DFT results

| Formula | Symmetry | System | Functional | Remark | Result |
|---|---|---|---|---|---|
| rhombohedral CoPt4 | R-3m | 120° spiral spin structure | DFT (LDA) | - | largest local spin magnetic moment μ_spin 1.706 μB; ΔE with respect to the parallel-spin start 249.1 meV per Co atom |
| hexagonal MnNiGe | P63/mmc | - | DFT (LDA) | - | average volume per atom 11.5 Å³/atom |
| scheelite-type lutetium orthovanadate | - | uniaxial strain ∥ [100]: +0.8% | PET-OMat-S (machine-learned potential) | - | ΔE vs. the undeformed cell 0.373 meV atom⁻¹; uniaxial normal stress (compression negative) 1.299 GPa |
| orthorhombic Ta2Mn3Al | Cmmm | - | DFT-PBEsol | - | net magnetic moment μ 0.29 μ_B/atom |
| Hf4CrC2Te | P-6m2 | - | PET-OMat-S (machine-learned potential) | - | G_VRH 70.79 GPa; Young's modulus (Voigt–Reuss–Hill average) 178.9 GPa; elastic modulus C11 228.6 GPa; elastic modulus C12 69.70 GPa; elastic modulus C13 86.53 GPa; elastic modulus C33 192.8 GPa |
| triclinic CuZn2P2O8 | P-1 | - | PBEsol+U | - | largest local spin magnetic moment μ_spin 0.700 μB |
| MnCo2B4 | Immm | - | MACE-MPA-0 (machine-learned potential) | - | average volume per atom 7.4 Å³/atom |
| tetragonal ordered Ta1.25Nb0.75MnIn | I4mm | - | DFT-r2SCAN | - | unit-cell edge length a 5.902 Å; unit-cell parameter c 15.59 Å; density ρ 11.39 g cm⁻³; average distance from each atom to its closest neighbor 2.691 Å; shortest Nb–neighbor distance in the first coordination shell 2.617 Å; maximum first-shell Nb–neighbour separation r_max 3.141 Å |
| monoclinic ordered GdTa0.5Nb0.5O4 | P2 | - | DFT-r2SCAN | - | threshold energy for strong absorption (10 per micrometer) 4.622 eV; reflectance at 589 nm 14.97 %; real part of the complex refractive index at 589 nm 2.262; extinction coefficient at 589 nm 0.000; real part of the complex refractive index at 193 nm 2.377; extinction coefficient at 193 nm 1.010 |
| tetragonal Ca7Sb3O2 | I4/mmm | with the lattice vectors of Ca7Bi3O2 | MACE-MPA-0 (machine-learned potential) | - | G_VRH 27.56 GPa; Young's modulus (Voigt–Reuss–Hill average) 66.60 GPa; elastic modulus C11 75.46 GPa; elastic modulus C12 24.42 GPa; elastic modulus C13 22.20 GPa; elastic modulus C33 57.40 GPa |
| tetragonal HfWAg | P4/nmm | - | DFT-PBEsol | - | min. optical phonon freq. at Γ (imag. as negative) 78.46 1/cm |
| cubic Nb6PdGa | Pm-3 | - | PET-OMat-S (machine-learned potential) | - | vL (polycrystal) 5.053 km s⁻¹; vt (polycrystal) 2.399 km s⁻¹; elastic Debye temperature θD 309.1 K |
| monoclinic V2Cr2C3 | C2/m | - | DFT-r2SCAN | - | shortest C–neighbor distance in the first coordination shell 1.938 Å; maximum first-shell C–neighbour separation r_max 2.062 Å |
| rhombohedral Sc6WO12 | R-3 | P = 3 GPa | DFT-PBEsol | - | calculated band gap Eg 3.17 eV |
| tetragonal Nb4O5 | P42/nmc | - | DFT-PBEsol | doubtful: two programs disagree under PBEsol | extinction coefficient at 589 nm 1.717 |
| Pt4ZrSTe9 | Cm | on the lattice of Hf4ZrSTe9 | DFT-r2SCAN | - | density of states within about 0.4 eV of the Fermi energy 0.245 states/eV per atom |
| NbW2S6 | Cm | - | vdW-DF | doubtful: the average over energy may be far from the value at the Fermi level itself, and can even change the other way | density of states within about 0.2 eV of the Fermi energy 0.326 states/eV per atom |
| rhombohedral CaCu4P2 | R-3m | - | PET-MAD-S 1.6 (machine-learned potential) | - | bulk modulus K 93 GPa |
| Al8N7As | Fmm2 | - | DFT-PBEsol | doubtful | hole effective mass mh* harmonically averaged over directions 0.652 m_e |
| monoclinic Pt2PdNi4 | C2/m | spin-unpolarized | BEEF-vdW | - | density of states within about 0.4 eV of the Fermi energy 2.024 states/eV per atom |
| IrGa | P21/c | - | DFT-HSE06 | - | calculated band gap Eg 0.00 eV |
| hexagonal Y3PdIn5 | P-62m | - | PET-MAD-S 1.6 (machine-learned potential) | without LO-TO splitting | highest-frequency Γ mode without LO–TO splitting 167 1/cm |
| orthorhombic Ca2SnSe4 | Cmmm | - | DFT (LDA) | doubtful: the gap is so narrow that the bands may be inverted | electron effective mass m* 0.13 m_e |
| trigonal BaMgAg2V2O8 | P-3 | uniaxial strain ∥ [0001]: -0.8% | DFT-HSE06 | - | calculated smallest direct gap 4.672 eV |
| MgCd4Zn3S8 | P3m1 | -0.8% uniaxial strain along [0001] | DFT-r2SCAN | - | mean strain normal to the load axis 0.249 % |
| tetragonal Sc2Co9Ga | P4/mmm | - | DFT-HSE06 | - | density of states within about 0.4 eV of the Fermi energy 0.220 states/eV per atom; spin polarisation in the vicinity of the Fermi level 42.67 %; largest local spin magnetic moment μ_spin 2.191 μB |
| triclinic C7H7ClN2O | P-1 | - | rVV10 | - | G_VRH 5.12 GPa; Young's modulus (Voigt–Reuss–Hill average) 13.85 GPa; ν (Hill average) 0.353 |
| hexagonal Ti2ZrRuN4 | P-6m2 | P = 3 GPa | OFR2 | - | average volume per atom 10.3 Å³/atom |
| Mg3Nb6O11 | P-3m1 | -1.5% biaxial strain in the (0001) plane | DFT-HSE06 | - | strain component in the direction normal to (0001) 1.115 % |
| hexagonal HCoOCl | P63mc | moments alternating up-down-up-down | PBEsol+SOC | - | largest local spin magnetic moment μ_spin 2.541 μB; largest orbital moment magnitude on any atom 0.147 μB; ΔE with respect to the parallel-spin start -7.465 meV per Co atom |
| tetragonal Sc2PtAl4Ge2 | I4/mmm | - | OFR2 | - | density of states within about 0.2 eV of the Fermi energy 0.391 states/eV per atom |
| hexagonal W3Se4 | P63/m | with the lattice vectors of Nb3Se4 | DFT-PBEsol | doubtful: the average over energy may be far from the value at the Fermi level itself, and can even change the other way | density of states within about 0.4 eV of the Fermi energy 0.597 states/eV per atom |